DFT results

Within HSE06 on r2SCAN+rVV10 geometries, the PtS2/Al2Te3 heterobilayer with polar α-In2Se3-type Al2Te3 (2×2 on √3×√3 cells, rotated by 30°, the polar layer strained to fit, the polar layer's dipole towards PtS2, which lies on its fourfold side) (remark: not checked against measurements) is found to have an E_CBM(PtS2) − E_CBM(polar layer) of -1.158 eV and a PtS2 CBM referenced to the vacuum level on the polar-layer side of -5.681 eV.